When N bound to the C vacancy in Ta2AlC [P63/mmc] (N next to 6 Ta) is calculated with RPBE on rescaled r2SCAN geometries (remark: not checked against measurements), the binding energy of interstitial N to the vacancy (positive if they attract, without zero-point energy) is 1.00 eV and the binding energy of interstitial N to the vacancy (positive if they attract, with zero-point energy from r2SCAN) is 1.01 eV.